Computed values

Calculations on the vacancy-Nb pair (V_O–Nb_Zr) in monoclinic ZrO2 (No. 14) (charge -1, spin 1, on the O site with 4 Zr at a mean 2.21 Å, about C1 symmetry, nucleus: Zr with 6 O at 2.08 to 2.20 Å, 3.31 Å from the atom with the most spin) with PBEsol on HSE06 geometries (remark: hardly checked against measurements for such a metal; the isotropic part is numerically unsure by about 3 MHz; the isotropic part lacks core polarization) yield a ⁹¹Zr isotropic hyperfine coupling constant of 9.38 MHz.
Calculations on the Y-Ta pair (Y_Hf–Ta_Hf) in HfZrO4 (hafnium zirconium oxide) (No. 7) (polar orthorhombic phase, Hf and Zr in alternate (001) planes, charge +1, spin 1/2, about C1 symmetry, nucleus: Zr with 7 O at 2.04 to 2.26 Å, 3.13 Å from the atom with the most spin) with DD-PBE0 on HSE06 geometries (remark: a lower, rearranged state exists; the isotropic part is numerically unsure by about 3 MHz; the isotropic part lacks core polarization) yield a ⁹¹Zr isotropic hyperfine coupling constant of 4.41 MHz.